## orthorhombic As2Ga4PSb in No. 25
GFN1-xTB (tight binding) results
wavenumber of the lowest-lying optical phonon at the Brillouin zone centre (negative if imaginary): 36.27 1/cm